the fcc Cu(001) / 7 F atoms per nm² / fcc Cu(001) junction, listed from the bottom up, close-packed rows parallel
functional: LAK + Landauer transport
remark: the same calculation in r2SCAN missed its lab check on sharp joins of pure metals; an idealized interface
specific resistance: 0.698 fΩ m²
mean electron reflection probability: 43.6 %
Landauer conductance per area: 0.6249 ×10¹⁵ S/m²

asymmetric 48.2° grain boundary (5 -7 1)/(-1 -1 1) (Σ15) in fluorite CoSi2
functional: PBEsol + Landauer transport
remark: the same calculation in r2SCAN missed its lab check on pure metals' clean boundaries
specific resistance: 1.98 fΩ m²
mean electron reflection probability (incident from the (5 -7 1) grain): 61.2 %
mean electron reflection probability (incident from the (-1 -1 1) grain): 62.6 %
Landauer conductance per area: 0.3128 ×10¹⁵ S/m²